First-principles data

Mn5Si3 (P63/mcm), +2% uniaxial strain along [11-20], other dimensions held | RPBE | density of electronic states g(E) within roughly 0.4 eV on either side of the Fermi level 1.179 states/eV per atom